First-principles data

Formula  Space group  Method  Average volume per atom [Å³/atom]
monoclinic CoLa2NiRh2  C2/m, monoclinic  MACE-MPA-0 (machine-learned potential)  17.9